Calculated properties

With GFN1-xTB (tight binding), we obtain for a sheet of WMoSe4 (+1.5% uniaxial strain in its plane, at right angles to a shortest lattice vector) a calculated band gap of 1.56 eV.
With HSE06, we obtain for a nanosheet of Ge1 Sb4 Sn1 Te8 (both in-plane lattice constants changed by +2%) a calculated band gap of 0.61 eV.
With PBE, we obtain for Ba2Zr2Pt3O8 [I4/mmm] (on the lattice of Ba2Zr2Ni3O8) a calculated band gap of 0.00 eV.
With SCAN, we obtain for tetragonal Ga1 O6 Sr2 Ta1 [I4/m, no. 87] (uniaxially strained by -2% along [001]) a calculated band gap of 4.59 eV.